Computed values

At the ωB97X-D3(BJ) level, gaseous SnI2⁻ (doublet, anion of: tin diiodide) shows a Sn-I distance (center to ligand) of 2.799 Å and a I-Sn-I angle of 98 degrees.

At the ωB97X-D3(BJ) level, gaseous SnI (name: tin monoiodide) shows a Sn-I distance of 2.663 Å.